Computed values

- Na2Nb3S6 [R32], -1% [0001] uniaxial strain: PBEsol strain energy 0.644 meV atom⁻¹, uniaxial normal stress (compression negative) -0.848 GPa